First-principles data

| formula | system | theory | remark | incorporation energy (negative if favourable) [eV] |
|---|---|---|---|---|
| bare InN(11-20) surface | reaction Ge (adatom) + In (top layer) → Ge (top layer) + In (adatom) (incorporation of an adatom), 1.40 nm² cell | RPBE//r2SCAN+rVV10 | not checked against measurements | -1.44 |
| bare AlN(11-20) surface | reaction Zn (adatom) + Al (top layer) → Zn (top layer) + Al (adatom) (incorporation of an adatom), 1.07 nm² cell | RPBE//r2SCAN+rVV10 | not checked against measurements | 1.97 |
| bare AlN(11-20) surface | reaction In (adatom) + Al (top layer) → In (top layer) + Al (adatom) (incorporation of an adatom), 1.07 nm² cell | rev-vdW-DF2//r2SCAN+rVV10 | not checked against measurements | 2.66 |
| adsorbate-free Si(001)-(2×1) | reaction In (adatom) + Si (top layer) → In (top layer) + Si (adatom) (incorporation of an adatom), 2.36 nm² cell | r2SCAN+rVV10 | not checked against measurements; includes a change in the dimers' buckling and spins; includes a rearrangement of the surface | 0.50 |
| biaxially strained (−1.5%) clean Si(001)-(2×1) | reaction Sb (adatom) + Si (top layer) → Sb (top layer) + Si (adatom) (incorporation of an adatom), 2.29 nm² cell | HSE06-D3(BJ)//r2SCAN+rVV10 | not checked against measurements | -0.34 |
| bare AlN(11-20) surface | reaction Be (adatom) + Al (top layer) → Be (top layer) + Al (adatom) (incorporation of an adatom), 1.07 nm² cell | RPBE//r2SCAN+rVV10 | not checked against measurements | -0.65 |
| clean Si(001)-2x1, Sb top layer | reaction Te (adatom) + Sb (top layer) → Te (top layer) + Sb (adatom) (incorporation of an adatom), 2.36 nm² cell | RPBE//r2SCAN+rVV10 | not checked against measurements | 0.64 |
| clean Si(001)-2×1 | reaction Te (adatom) + Si (top layer) → Te (top layer) + Si (adatom) (incorporation of an adatom), 2.36 nm² cell | HSE06-D3(BJ)//r2SCAN+rVV10 | not checked against measurements | 0.40 |
| adsorbate-free Ge(001)-(2×1) | reaction Si (adatom) + Ge (top layer) → Si (top layer) + Ge (adatom) (incorporation of an adatom), 2.56 nm² cell | rev-vdW-DF2//r2SCAN+rVV10 | not checked against measurements | -0.28 |
| biaxially strained (+1.5%) clean Si(001)-(2×1) | reaction S (adatom) + Si (top layer) → S (top layer) + Si (adatom) (incorporation of an adatom), 2.44 nm² cell | HSE06-D3(BJ)//r2SCAN+rVV10 | not checked against measurements | 0.95 |
| clean InN(11-20) | reaction Zn (adatom) + In (top layer) → Zn (top layer) + In (adatom) (incorporation of an adatom), 1.40 nm² cell | RPBE//r2SCAN+rVV10 | not checked against measurements | -0.45 |
| biaxially strained (−1.5%) clean Si(001)-(2×1) | reaction As (adatom) + Si (top layer) → As (top layer) + Si (adatom) (incorporation of an adatom), 2.29 nm² cell | r2SCAN+rVV10 | not checked against measurements | -0.44 |
| clean Si(001)-2×1 | reaction Sn (adatom) + Si (top layer) → Sn (top layer) + Si (adatom) (incorporation of an adatom), 2.36 nm² cell | HSE06-D3(BJ)//r2SCAN+rVV10 | not checked against measurements | 0.22 |
| adsorbate-free Ge(001)-(2×1) | reaction C (adatom) + Ge (top layer) → C (top layer) + Ge (adatom) (incorporation of an adatom), 2.56 nm² cell | HSE06-D3(BJ)//r2SCAN+rVV10 | not checked against measurements; includes a rearrangement of the surface | -0.83 |
| clean Si(001)-2×1, with its top layer of Ge | reaction N (adatom) + Ge (top layer) → N (top layer) + Ge (adatom) (incorporation of an adatom), 2.36 nm² cell | r2SCAN+rVV10 | not checked against measurements | -1.25 |
| clean Si(001)-2x1, Ge top layer | reaction P (adatom) + Ge (top layer) → P (top layer) + Ge (adatom) (incorporation of an adatom), 2.36 nm² cell | HSE06-D3(BJ)//r2SCAN+rVV10 | not checked against measurements | -0.56 |
| biaxially strained (−3.0%) clean Si(001)-(2×1) | reaction Al (adatom) + Si (top layer) → Al (top layer) + Si (adatom) (incorporation of an adatom), 2.22 nm² cell | r2SCAN+rVV10 | not checked against measurements; includes a rearrangement of the surface | -0.07 |
| clean Si(001)-2x1, As top layer | reaction Al (adatom) + As (top layer) → Al (top layer) + As (adatom) (incorporation of an adatom), 2.36 nm² cell | r2SCAN+rVV10 | not checked against measurements | 0.12 |
| clean Si(001)-2x1, As top layer | reaction C (adatom) + As (top layer) → C (top layer) + As (adatom) (incorporation of an adatom), 2.36 nm² cell | r2SCAN+rVV10 | not checked against measurements | -0.79 |
| adsorbate-free Si(001)-(2×1) | reaction C (adatom) + Si (top layer) → C (top layer) + Si (adatom) (incorporation of an adatom), 2.36 nm² cell | RPBE//r2SCAN+rVV10 | not checked against measurements | -0.63 |
| bare AlN(10-10) surface | reaction Si (adatom) + Al (top layer) → Si (top layer) + Al (adatom) (incorporation of an adatom), 1.23 nm² cell | rev-vdW-DF2//r2SCAN+rVV10 | not checked against measurements | 0.06 |
| clean Si(001)-2×1, strained by +1.5% in its plane | reaction Pb (adatom) + Si (top layer) → Pb (top layer) + Si (adatom) (incorporation of an adatom), 2.44 nm² cell | r2SCAN+rVV10 | not checked against measurements | 0.30 |
| clean AlAs(110) | reaction Sb (adatom) + As (top layer) → Sb (top layer) + As (adatom) (incorporation of an adatom), 1.36 nm² cell | rev-vdW-DF2//r2SCAN+rVV10 | not checked against measurements | 0.52 |
| bare GaN(10-10) surface | reaction Be (adatom) + Ga (top layer) → Be (top layer) + Ga (adatom) (incorporation of an adatom), 1.32 nm² cell | r2SCAN+rVV10 | not checked against measurements | -1.86 |